DFT results

[PET-OMAD-S (machine-learned potential)] Ni2Cu3Al3 (C2/m): volume = 12.2 Å³/atom
[GGA-PBE] Pd3PtGe2Si2 (Pm), on the lattice of Pd3NiGe2Si2: mean distance to the nearest neighbour = 2.455 Å, mean distance from the Pt site to its 6 nearest neighbours = 2.523 Å
[MACE-MPA-0+D3(BJ) (machine-learned potential)] In4PAsSb2 (P3m1, No. 156), -1.5% isotropic strain within the (0001) plane: volume = 30.2 Å³/atom
[WC] SrGaAl2Si (P-3m1, No. 164): density of states within about 0.2 eV of the Fermi level = 0.309 states/eV per atom
[GGA-PBEsol] ordered Cd0.8Zn0.2Se (I-4m2, No. 119), uniaxially strained by +1.6% along [001], zero transverse strain: electron effective mass = 0.05 m_e
[HSE] Sr2CeSnO6 (P4/mmm, No. 123), at 9 GPa: calculated band gap = 4.63 eV
[CHGNet 0.3.0 (machine-learned potential)] ordered Si0.25Ge0.75 (P3m1, No. 156), +1% isotropic strain within the (0001) plane: volume = 23.1 Å³/atom
[GGA-PBEsol] Ir2Sb (Fm-3m, No. 225) (remark: without LO-TO splitting): highest zone-center phonon = 229 cm-1